When a film, in (11-20) orientation, of Bi (~14 Å thick, outermost Bi replaced by Ge) is calculated with PBEsol (remark: doubtful), the WF is 4.42 eV.

When the Al2PAs(11-20) surface [#160] (thickness t = 13.8 Å) is calculated with PW91 (remark: doubtful: it includes the strain energy of another functional's geometry), the surface energy σ is 0.84 J/m2.

When Al3ScN4 [#8] is calculated with PBEsol, the E_form is -1.51 eV/atom.

We ran vdW-DF-cx on Ga3P2As [P-4m2] and found that its calculated widest gap in the density of states around E_F is 1.242 eV and its calculated energy gap between occupied and unoccupied states is 1.242 eV.